DFT results

Formula, Symmetry, Method, Calculated Eg [eV]
RbNa2Au3BiP, R3m, HSE06, 0.88